DFT results

formula & space group & system & functional & result \\
\hline
Rh2Co3 & Fmmm & at 5 GPa & WC & density of states within about 0.2 eV of the Fermi level 1.569 states/eV per atom; spin polarisation near the Fermi level -50.30 %; largest spin moment on one atom 1.786 μB \\
S₄Se₂Sn₂Zr & C2/m & - & B1WC & calculated smallest direct gap 1.376 eV \\